compound; symmetry; theory; remark; result
hexagonal Ag5Al; P-62m, #189; DFT (r2SCAN); -; "density of states within about 0.2 eV of the Fermi level 0.254 states/eV per atom; Drude plasma energy (mean over directions) 7.599 eV; Drude plasma energy (in the basal plane) 7.085 eV; Drude plasma energy (along c) 8.534 eV; resistivity times mean free path, ρλ (mean over directions) 10.94 10⁻¹⁶ Ω m²; resistivity times mean free path, ρλ (in the basal plane) 12.13 10⁻¹⁶ Ω m²"
tetragonal Ba3LaC4; I4/mmm, #139; MACE-MPA-0 (machine-learned potential); doubtful: it relaxed to a cell whose proportions differ from the given one's by over 8%; volume 25.2 Å³/atom